Computed values

GaInPSb (I212121, No. 24) was studied in PBEsol, where its formation energy from the elements equals -0.1 eV/atom.